Sb4S3Te3 (C2/m)
functional: r²SCAN+rVV10
formation enthalpy: -0.2 eV per atom